We ran DFT (LDA) on InAlLa2O6 (No. 148) (remark: doubtful: the cell and its end members may not have kept one structure) and found that its energy of mixing ΔE_mix (reference states: LaAlO3 and LaInO3, both in space group R-3c) is 23.31 meV per atom.
We ran DFT-HSE06 on In7Sb2 (No. 162) and found that its ΔH_f is 0.06 eV/atom.
When Sn2MgBeAs4 (No. 82) is calculated with PET-OMat-S+D3(BJ) (machine-learned potential), the wavenumber of the lowest-lying optical phonon at the Brillouin zone centre (negative if imaginary) is 61.77 cm-1, the Tr(κ_L)/3 at 300 K is 11.84 W/mK, the 300 K lattice thermal conductivity (LTC) transverse to the c axis is 12.33 W/mK, the lattice thermal conductivity in the c direction at 300 K is 10.85 W/mK and the orientation-averaged phonon thermal conductivity at 300 K for isotopically pure material is 12.14 W/mK.
When Ru2GaAl (P4/mmm) is calculated with DFT-PBEsol, the electronic density of states near the Fermi level (within about 0.2 eV) is 0.813 states/eV per atom, the ⟨v_F⟩ is 4.546 10⁵ m/s, the VRH shear modulus G is 111.6 GPa, the Young's modulus (Voigt–Reuss–Hill average) is 287.2 GPa, the elastic stiffness constant C11 is 337.9 GPa and the elastic stiffness constant C12 is 167.6 GPa.
When InSc2YN (No. 123) (under uniaxial strain of +1.5% in the [110] direction, other dimensions fixed) is calculated with HSE12, the wavenumber of the lowest-lying optical phonon at the Brillouin zone centre (negative if imaginary) is 113.1 cm-1.
When Sn2Ge5Pb (No. 160) is calculated with PET-MAD-S 1.6 (machine-learned potential) (remark: without LO-TO splitting), the top zone-centre optical mode is 263 cm-1.
We ran DFT-HSE06 on InAlP2 (P-4m2) and found that its theoretical lowest direct bandgap is 2.501 eV. In experiments on Al0.5In0.5P (alloy, F-43m), the smallest direct gap is 2.61 eV (film, 6e+17 carriers per cm³, p-type cladding layer in laser structure, photoreflectance).
When SnIn3AgAu (No. 25) (at 1.5 GPa) is calculated with HISS, the theoretical band gap is 0.00 eV.